{"compound": "Sc3HfAu4", "space_group": "R-3m", "method": "DFT-r2SCAN", "interband ε2 (3 eV)": 7.2, "interband ε2 (5 eV)": 7.5}